Calculated properties

Within r²SCAN, LiBSe2 (#122) is found to have an onset of strong absorption (10 per μm) of 4.168 eV, a reflectance at 589 nm of 19.86 %, a refractive index at 589 nm of 2.608, an extinction coefficient at 589 nm of 0.000, a refractive index at 193 nm of 2.547 and an extinction coefficient at 193 nm of 2.469.
Cu2Cr3VS8 (R-3m) was studied in SevenNet-0 (machine-learned potential), where its formation energy equals -0.69 eV/atom.
Within r²SCAN, ZnWO4 (#1) is found to have an energy relative to the P2/c order of 109.8 meV/atom.
Rb2CuAuCl2Br4 (#139) was studied in SevenNet-l3i5 (machine-learned potential) (remark: without LO-TO splitting), where its highest zone-center phonon frequency equals 383 cm-1.